[r2SCAN] La2AuSi3 (P-6m2, No. 187): D_calc = 6.83 g/cm3, ΔE vs. competing phases = 72 meV atom⁻¹, cohesive energy (E_coh) = 5.05 eV/atom, DOS at the Fermi level = 0.51 per eV per atom
[r2SCAN] K2Zn2As2Br(107) surface (I4/mmm, No. 139): E_surf = 0.3 J/m^2
[PBEsol] P2O5(010) surface (C2/c, No. 15): E_surf = 0.6 J/m^2
[r2SCAN] Ta3BC2 (Cmcm): volume = 11 A^3/atom
[r²SCAN, with HSE06's ε∞] MnTi2O6 (Pnnm, No. 58): static dielectric constant κ = 82
[HSE06] SnP2O7 (P63/m, No. 176): calculated minimum direct band gap = 6.34 eV, D_calc = 3.49 g/cm3, ΔE vs. competing phases = -88 meV atom⁻¹
[r2SCAN] Hf3NiGe3 (C2/m), (20-1) surface, no spin: WF = 4.4 eV
[r2SCAN] LiInGaAsS2 (Imm2, No. 44): bulk elastic modulus = 49 GPa